r2SCAN predicts that neutral carbon at an interstitial site in Au₃In₄Sn₂ (I4̄m2, tetragonal) (45-atom host supercell) has a DOS near EF (about ±0.4 eV) of 0.335 states/eV per atom.
vdW-DF3-opt1 predicts that a (0001)-oriented Ca₄Pd₂Au surface (R3̄m, rhombohedral) (8.1 Å thick film) (remark: doubtful: it includes the strain energy of another functional's geometry) has a surface formation energy of 0.61 J/m^2.
PBEsol gives BaPtGaSnGe (Aem2) an average volume per atom of 22.9 A^3/atom.
HSE06 gives a (112̄0)-oriented NaBC surface (P6₃/mmc, hexagonal) (4.2 Å thick film) a VBM depth below vacuum of 3.46 eV.
r2SCAN gives a neutral Sc vacancy (site 1 of 2) in YScN2 (C2/m) (32-atom cell) an average outward movement of the atoms coordinating the defect site of 0.207 Å and a largest atomic shift in the host crystal of 0.245 Å.
WC predicts that HfZrAu2 (P4mm) has a calculated bandgap energy of 0.00 eV.
LDA gives ordered BaSi₀.₂₅Ge₁.₇₅ (R3, rhombohedral) (remark: doubtful: it includes the strain energy of another functional's geometry) a ΔEf of -0.55 eV atom⁻¹.
r2SCAN gives GdTlS₂ (R3̄m, rhombohedral) a largest atomic spin magnetic moment of 7.001 μB.
LDA predicts that a sheet of Sb3Se4 (R-3m) (1 layer) (remark: doubtful) has a work function of 4.64 eV.
r2SCAN gives Pd₄Ni₄Pt (I4/mmm, tetragonal) a DOS near EF (about ±0.4 eV) of 1.080 states/eV per atom, a degree of spin polarisation around EF of -71.54 %, a Voigt–Reuss–Hill shear modulus of 44.87 GPa, a Young's modulus E in the Hill approximation of 125.0 GPa, an elastic constant C11 of 243.2 GPa and an elastic constant C12 of 177.8 GPa.
HSE06+D3(BJ) gives tellurium-site chlorine (site 3 of 4) in Mo₃VS₄Te₄ (Pm, monoclinic) (1/8 substitution) a substitution energy of -0.13 eV.
HSE06 gives Al substituting for Zn in La6ZnBi2 (P-62m) (16.7% Al) (remark: doubtful: the cells may differ in a second way, such as a distortion that only some of them made, so their differences needn't come from the stated change) a DOS near EF (about ±0.4 eV) of 0.931 states/eV per atom.
PET-OMat-S (machine-learned potential) gives a neutral aluminum vacancy defect in Pd₃Au₂Al (C2/m, monoclinic) (36 atoms per supercell, pure elements as reference) an energy of formation of 3.02 eV.
PBEsol gives a (0 1 0)-oriented CuAlSSe surface (Cc, monoclinic) (15.3 Å thick film) a VBM depth below vacuum of 5.41 eV.
PBEsol+DMFT gives FeCo₂ (P2₁/m, monoclinic) a calculated bandgap energy of 0.00 eV.
LDA predicts that CdHgZnTe₃ (P3m1, trigonal) (remark: doubtful: it includes the strain energy of another functional's geometry) has a ΔEf of -0.28 eV atom⁻¹.
PBEsol predicts that Ba₂LaCu₃O₇ (P4mm, tetragonal) has a DOS near EF (about ±0.4 eV) of 0.371 states/eV per atom.
r2SCAN gives a neutral lanthanum vacancy defect (site 1 of 3) in Ca₃La₅ (P4/mmm, tetragonal) (32-atom host supercell) a DOS near EF (about ±0.4 eV) of 1.350 states/eV per atom.
sX-LDA predicts that a (100) slab of ordered Cd₀.₆Zn₀.₄S (~8 Å slab cut parallel to the {110} planes of the cubic parent structure) has a calculated bandgap energy of 2.68 eV.
r2SCAN+SOC gives a (1 1 0)-oriented CaLaZnIn surface (F4̄3m, cubic) (10.7 Å thick film) (remark: doubtful) a DOS near EF (about ±0.2 eV) of 0.624 states/eV per atom.
PBEsol predicts that CaZnCdTeO6 (R3) has a static dielectric constant ε0 of 16.7.
HSE06 predicts that RhPt (P4/nmm, tetragonal) has a calculated bandgap energy of 0.00 eV.
r2SCAN gives the (110) surface of YLuS3 (Cmcm) (7.1 Å film) a VBM depth below vacuum of 5.67 eV.
AM05 predicts that a (112̄0)-oriented CsGaBiH surface (P3m1, trigonal) (6.8 Å thick film) (remark: doubtful: it includes the strain energy of another functional's geometry) has a surface formation energy of 0.30 J/m^2.
r2SCAN gives Cs₅CuSb₂ (R3̄m, rhombohedral) a CBM effective mass of 0.23 m0.
PBEsol predicts that nitrogen-site sulfur (site 2 of 2) in Ga₇N₂P₂As₃ (P1, triclinic) (1/4 substitution) (remark: doubtful) has a substitution energy of -1.03 eV.
In the lab, YB4 (phase not stated) shows a work function of 3.45 eV (1890 K, effective work function, approximate, thermionic emission). PBEsol predicts that the (101) surface of YB4 (P4/mbm) (3.5 Å film) has a work function of 4.15 eV.
r2SCAN predicts that LaAuCu2 (R3m) has an average volume per atom of 20.2 A^3/atom.
PBEsol gives MgCd3SSe3 (Pm) a Voigt–Reuss–Hill shear modulus of 15.25 GPa, a Young's modulus E in the Hill approximation of 41.72 GPa and a Hill-averaged Poisson ratio of 0.368.
PET-OMat-S+D3(BJ) (machine-learned potential) predicts that tin-site hafnium in ZrSnS₂Se₂ (P3̄m1, trigonal) (1/4 substitution) has a substitution energy of -2.97 eV.
PBEsol predicts that a (1 0 0)-oriented Ta₄Co₅ surface (I4/mmm, tetragonal) (4.0 Å thick film) has a mean NN distance of 2.443 Å, a film thickness (nucleus to nucleus) of 2.768 Å and a minimum interatomic distance of 2.243 Å.
TM predicts that a (1 0 0)-oriented AgAl₃ surface (P4/nmm, tetragonal) (8.6 Å thick film) (remark: doubtful: it includes the strain energy of another functional's geometry) has a surface formation energy of 1.28 J/m^2.